Formula & Case & Theory & Remark & Result \\
\hline
amorphous InGaZnO4 of low density (4.75 g/cm³) & In atom (bonded to 6 O; 3.72 Å from the defect) at interstitial H (charge -1; as a hydroxyl; nearest metals Zn at 2.4 Å, Zn at 2.4 Å, Zn at 2.5 Å, Zn at 2.5 Å and Ga at 2.6 Å) & r2SCAN meta-GGA & such values missed their lab check, which had only other elements; a learned potential made the glass; it may ionize in a larger cell; metals trap two of the electrons, and in HSE06 such forms are almost never as stable as charge +1 & ¹¹⁵In quadrupolar coupling constant C_Q 233 MHz; quadrupolar asymmetry parameter ηQ 0.86 \\
amorphous SiO2 with 4.1 OH per nm² & N atom (in a molecule with no bond to the surface; bonded to 3 C; accepting an H bond from O) of intact adsorbed NMe3, coverage 0.69 per nm² & HSE06 ΔSCF on r²SCAN+rVV10 geometries & not checked against measurements; one small patch, and a learned potential made the glass; the surface is metastable, as it has a lower form; at best metastable, as a reacted form is lower & core-level N 1s binding-energy shift (relative to N bonded to 3 C in gaseous NMe3) 1.18 eV \\